added helium atom in amorphous Ru₅₀Ta₅₀, in one cell, at the highest saddle of the easiest endless path, with nearby atoms Ta 1.97, Ta 2.08, Ta 2.09, Ta 2.52 Å away by r2SCAN (remark: a learned potential made the glass; no mode is imaginary here, as the unstable one also moves the host) → lowest of the three normal-mode frequencies of helium in a rigid host 226 cm-1, middle of the three He normal-mode frequencies in a rigid host 437 cm-1, highest of the three local vibrational mode (LVM) frequencies of He in the frozen host 575 cm-1